Calculated properties

Y-doped rocksalt GaN with 4.17% of the cation sites substituted, zero external stress, random alloy modelled by one Ga$_{46}$Y$_2$N$_{48}$ SQS by r2SCAN+rVV10 → Ga effective coordination number 5.9, average bond length of Ga 2.112 Å, Y effective coordination number 6.0, average bond length of Y 2.272 Å, N effective coordination number 5.9, average bond length of N 2.117 Å
Ga$_2$O$_3$ with an amorphous structure, O atom (bonded to 3 Ga; 3.54 Å from the defect) (the lower in coupling of 2 such) at interstitial H (charge +1; as a hydroxyl; nearest metals Ga at 2.4 Å, Ga at 2.5 Å, Ga at 2.8 Å, Ga at 3.3 Å and Ga at 3.3 Å) by r2SCAN (remark: such values missed their lab check; a learned potential made the glass; includes a lasting rearrangement of the glass) → ¹⁷O C_Q 3.61 MHz, asymmetry η$_Q$ of the quadrupole coupling tensor 0.87
a-InGaZnO$_4$ (cooling rate 3 K/ps), In atom (bonded to 5 O; 2.83 Å from the defect) at an O vacancy holding one H (charge -1; as H on metal; the missing O was bonded to 2 Ga and 2 Zn; nearest metals Zn at 1.3 Å, Zn at 1.6 Å, Ga at 2.3 Å, In at 2.8 Å and Ga at 3.2 Å) by r2SCAN (remark: not checked against measurements; a learned potential made the glass; it may ionize in a larger cell; metals trap two of the electrons, and in HSE06 such forms are almost never as stable as charge +1; without the cell's charged background, about 0.2 eV higher per unit of positive charge; with the core hole its sign may differ) → initial-state In 1s core-level binding energy shift relative to the In average in the defect-free film 0.10 eV, In 1s BE shift (initial state only, same atom, defective minus pristine) 0.07 eV
CO adsorbed on Mo(110)-(2×1)-O with 0.5 ML O in threefold hollows, non-dissociative adsorption, θ = 0.89 nm⁻² by rev-vdW-DF2 → shortest bond length between an C atom of the adsorbate and an Mo atom of the surface 2.02 Å
Rh$_2$MoO$_6$ (space group P4$_2$/mnm), structure optimized with r2SCAN by PBEsol (remark: it has a gap, or nearly one, in some functional, so may be no metal) → G/A (ballistic) across (001) 0.270 ×10¹⁵ S/m², G/A (ballistic) across (100) 0.290 ×10¹⁵ S/m², G/A (ballistic) across (110) 0.296 ×10¹⁵ S/m², G/A (ballistic) across (101) 0.299 ×10¹⁵ S/m², G/A (ballistic) across (111) 0.299 ×10¹⁵ S/m²
single Ir adatom on a free-standing pristine 1T-PtSe$_2$ monolayer by r2SCAN+rVV10 (remark: this method missed its lab check; may not be converged; a lower state that displaces an atom of the sheet isn't counted) → E$_{bind}$ at the most favourable binding site, free-atom reference, positive when bound 4.37 eV, adsorption energy at the most stable site relative to bulk Ir, negative if more stable than the bulk 3.21 eV
A-type lanthanum oxide, oxygen divacancy, charge -3, spin 3/2, on the O site with 4 La at a mean 2.39 Å and the O site with 4 La at a mean 2.39 Å, about C2h symmetry, nucleus: O with 4 La at 2.34 to 2.44 Å, 4.65 Å from the atom with the most spin, mean of 4 alike by r2SCAN on HSE06 geometries (remark: the ground state is unsure; the sign means little, as η is near 1) → e²qQ/h for ¹⁷O -0.52 MHz
Cu-decorated Σ7 (21$\bar{3}$0)[0001] STGB of HCP Ru, solute coverage of 1.64 nm⁻² by r2SCAN (remark: this method missed its lab check) → lowest segregation energy E$_{seg}$,min with respect to the most stable solute site in bulk Ru (negative if bound) -0.68 eV